{"compound": "MgZn2O3", "space_group": "R3", "system": "+1.6% biaxial strain in the (0001) plane", "method": "MACE-MPA-0 (machine-learned potential)", "volume [Å³/atom]": 12.5}
{"compound": "Ta7TiC8", "space_group": "Pmmm", "system": "+1.6% biaxial strain in the (001) plane", "method": "DFT-PBE", "lattice parameter along the a axis [Å]": 3.205, "b [Å]": 4.543, "c lattice constant [Å]": 12.50, "D_calc [g/cm^3]": 12.87, "average nearest-neighbor distance [Å]": 2.234, "min. C–1NN distance [Å]": 2.219}
{"compound": "Cs3Ni2F9", "space_group": "P63/mmc", "method": "PBE+U", "net spin moment [μ_B/atom]": 0.43}
{"compound": "Mg2CdCaSe4", "space_group": "Cm", "system": "+3% biaxial strain in the (001) plane", "method": "DFT-r2SCAN", "lattice parameter along the a axis [Å]": 16.50, "b [Å]": 4.484, "c lattice constant [Å]": 7.350, "D_calc [g/cm^3]": 3.625, "average nearest-neighbor distance [Å]": 2.626, "min. Mg–1NN distance [Å]": 2.574}
{"compound": "Ga2InP3", "space_group": "P3m1", "system": "-0.75% biaxial strain in the (0001) plane", "method": "DFT-r2SCAN", "average electron effective mass [m₀]": 0.12}
{"compound": "Hf2TiN2O", "space_group": "I4/mmm", "method": "SevenNet-l3i5 (machine-learned potential)", "remark": "without LO-TO splitting", "top zone-centre optical mode [cm⁻¹]": 525}
{"compound": "MnPBr", "space_group": "Pca21", "system": "spins alternating (001) planes", "method": "DFT-PBE", "volume [Å³/atom]": 17.7}
{"compound": "Cd2ZnBr6", "space_group": "P-3m1", "method": "PBE+D3(BJ)", "frequency of the lowest Γ-point optical mode (negative values denote imaginary frequencies) [cm⁻¹]": 14.68}